Simulation summary

r²SCAN+rVV10 run on fluorinated β-Ga2O3(010), with 11.6 F per nm², ligand transfer F* + SiCl4 → Cl* + SiFCl3, which hands Cl to a top Ga atom (originally bonded to 3 F and 2 O), 1.37 nm² cell (remark: the surface is metastable, as it has a lower form) finished: chlorine-gallium distance in the transition-state geometry, for the bond that forms = 2.26 Å, silicon-fluorine distance in the transition-state geometry, for the bond that forms = 1.70 Å, Si-Cl separation at the saddle point (bond broken in the reaction) = 2.69 Å, lower bound on the magnitude of the transition-state imaginary frequency = 115 cm-1